Within RPBE + transition-state theory with r2SCAN vibrations, niobium disilicide [P6222, #180] (0.2 at.% excess Nb) (remark: the same calculation in r2SCAN missed its lab check on diffusion in compounds; a lower path may exist) is found to have an Ea of Nb net-transport diffusivity (not tracer) at 300 °C, ⊥ c of 2.10 eV, a lg(D⊥c/(cm²/s)) of Nb, net-transport non-tracer diffusivity, T = 100 °C of -33.2, a lg(D⊥c/(cm²/s)) of Nb, net-transport non-tracer diffusivity, T = 300 °C of -23.1 and a lg(D⊥c/(cm²/s)) of Nb, net-transport non-tracer diffusivity, T = 400 °C of -20.4.